DFT results

Mg₃SbBr₃ (Pm3̄m, no. 221) was studied in HSE06, where its computed least direct gap equals 1.82 eV.
Within r2SCAN, TiTl₂O₃ (Cmcm, no. 63) is found to have a hole mass in the heaviest direction of 2.03 mₑ, a holes' distance to the next band at their edge of 0.31 eV, an electrons' least distance to the next band, among the states near their edge of 0.05 eV and a holes' least distance to the next band, among the states near their edge of 0.11 eV.
VHfSb (I4/mmm, no. 139) was studied in r²SCAN, from the optical spectrum, where its plasma energy of the free electrons equals 2.74 eV.
Within PBEsol, SnPtMg (F4̄3m, no. 216) is found to have a volume of 21 Å³ per atom.
Within HSE06, sodium potassium niobate (R3m, no. 160) is found to have a computed least direct gap of 3.71 eV.
Cd₂Li₅O₄ (P2/c, no. 13) was studied in HSE06, where its computed least direct gap equals 1.98 eV, its density equals 4.37 g/cm³ and its energy above competing phases equals 33 meV/atom.
Within r²SCAN+rVV10, monoclinic lead orthophosphate (C2/c, no. 15) is found to have a change of the mean refractive index with pressure of 19.23 10⁻³ per GPa, a largest stress-optic coefficient of 20.66 per TPa, a largest acousto-optic figure of merit for longitudinal sound of 30.3 10⁻¹⁵ s³/kg and a largest Brillouin figure n⁷p²/ρv of 402.4 10⁻⁹ m² s/kg.
Within r²SCAN, of the electrons alone, at long wavelengths, ScRbF₄ (P4/mmm, no. 123) is found to have a refractive index of 1.440 and a birefringence of 0.011.
Within PBEsol, YAB (yttrium aluminum borate) (temperature: 300) is found to have a lattice thermal conductivity along c at 300 K by the Boltzmann equation in PBEsol of 9.85 W/(m K). In the lab, YAl3(BO3)4 (R32) shows a thermal conductivity of 11.591 W/(m K) (single crystal, along c).
TaCsB₂O₆ (Pmn2₁, no. 31) was studied in r²SCAN+rVV10, where its formation energy equals -2.8 eV per atom.
Within r²SCAN+rVV10, Na₂KRbBr₄ (R3̄m, no. 166) is found to have a binding energy of the lowest exciton with the ions' screening of 0.4237 eV, a radius of the lowest exciton with the ions' screening of 4.7 Å, a share by which the ions weaken the lowest exciton's binding of 30 % and a phonon energy under which nine tenths of the ions' screening lies of 23 meV.
MgLi₃F₂ (R3̄m, no. 166) was studied in r²SCAN+rVV10, where its net magnetic moment equals 0.0 μB per atom.